{"formula": "GaN", "case": "rhodium at the gallium position (RhGa), charge state +1, total spin 1/2, approximate point group C1", "xc": "DD-PBE0 on HSE06 geometries", "total gallium spin population [electrons]": 0.04, "total nitrogen spin population [electrons]": 0.40, "total rhodium spin population [electrons]": 0.56}